Computed values

Compound & Space group & System & Functional & Remark & E_vac − EF [eV] \\
\hline
(1 0 0)-oriented Ta2AuAl surface & I4/mmm & 7.8-Å-thick slab & DFT-r2SCAN & - & 4.1 \\
Mg2Zr2Ti & I4/mmm & (110) surface, 6.4 Å film & DFT-PBEsol & - & 3.7 \\
PdNb2S4Se2 & C2/m & nanosheet, number of layers: 1 & r2SCAN+D3(BJ) & - & 5.4 \\
NiCu2Al2 & - & (010) slab, ~7 Å thick ({001} of the parent tetragonal lattice), outermost Al replaced by In & DFT (LDA) & - & 4.6 \\
Ti2Bi & I4/mmm & (100) surface, 8.1 Å film & DFT-r2SCAN & doubtful: the cells may differ in a second way, such as a distortion that only some of them made, so their differences needn't come from the stated change & 4.0 \\
(1 0 0)-oriented YPt2Cu surface & I4/mmm & 10.2-Å-thick slab & r2SCAN+SOC & - & 3.7 \\
Hf2RuSi2 & P4/mbm & (100) surface, 18.8 Å film & r2SCAN+SOC & - & 4.2 \\
Sb2S3 & - & neutral sulfur on the antimony site (site 2 of 2) in a sheet, supercell of 30 atoms & DFT-HSE06 & doubtful & 4.8 \\
(11-20)-oriented Ru2CoNi2Al3 surface & R3m & 8.2-Å-thick slab & DFT-PBEsol & - & 4.9 \\
PdAu3Sn6 & P3m1 & (11-20) surface, 6.8 Å film & DFT-HSE06 & - & 4.4 \\
(1 1 0)-oriented Pd2AuAg2In2 surface & C2/m & 11.3-Å-thick slab & DFT-PBEsol & - & 4.2 \\
(11-20)-oriented RuRhCoAl3 surface & P3m1 & 4.1-Å-thick slab & r2SCAN+rVV10 & - & 4.8 \\
Mg4NiCu & P4/mcc & (101) surface, 4.0 Å film & DFT-HSE06 & - & 3.4 \\
HfTiSiGe & P21/m & (010) surface, 5.5 Å film & DFT-PBEsol & - & 4.0 \\
LaAuAs & P3m1 & (11-20) surface, 11.0 Å film & HISS & - & 4.2 \\
(1 0 1)-oriented Ti3IrRh2 surface & P4/mmm & 8.4-Å-thick slab & MS-PBEl & - & 3.5 \\
(1 0 0)-oriented WRhNi6 surface & I4/mmm & 7.3-Å-thick slab & DFT-r2SCAN & doubtful & 4.8 \\
RuRh4Pt4 & - & (100) film, about 8 Å thick (on the ordered crystal's own axes), with Pd for the outermost Pt & AM05 & - & 4.4 \\
MgYZn & P-62m & (10-10) surface, 19.3 Å film & DFT-r2SCAN & - & 3.1 \\
YPtPdIn & - & (110) slab, thickness of about 12 Å, with substitution of the outermost In by Ga & DFT-PBEsol & - & 3.5 \\
Ca3MnGa3Ge2 & P-62m & (10-10) surface, 18.1 Å film & DFT-HSE06 & - & 2.9 \\
(0 1 0)-oriented Hf2ZrIrAu2Al3 surface & Amm2 & 11.6-Å-thick slab & WC & - & 3.7 \\
Pt4Ag & R-3m & (10-11) surface, 7.2 Å film & BEEF-vdW & - & 5.7 \\
(1 1 0)-oriented Ge2SbTe4 surface & C2/m & 3.9-Å-thick slab & r2SCAN+SOC & - & 4.7 \\
(10-10)-oriented PdPtSb2 surface & P-3m1 & 14.3-Å-thick slab & DFT-r2SCAN & - & 4.7 \\
(11-20)-oriented Sr2P surface & R-3m & 11.1-Å-thick slab & DFT-PBEsol & - & 2.6 \\
(1 1 0)-oriented Ag2Cu7 surface & I4/mmm & 7.7-Å-thick slab & DFT-r2SCAN & - & 4.5 \\
(0 0 1)-oriented Sc5TiIn6 surface & Immm & 6.6-Å-thick slab & SOGGA & - & 3.7 \\
GeSbTe3 & - & selenium substitutional on antimony in a sheet, 1-in-8 replacement & DFT-HSE06 & - & 5.1 \\
(0 1 0)-oriented ScZr4In surface & Cmmm & 7.1-Å-thick slab & r2SCAN+SOC & - & 3.9 \\
(1 0 0)-oriented YAuCuSi2 surface & I-4m2 & 10.1-Å-thick slab & HSEsol & - & 4.3 \\
(1 1 0)-oriented HfPdCuIn surface & F-43m & 6.8-Å-thick slab & DFT-PBEsol & - & 4.3 \\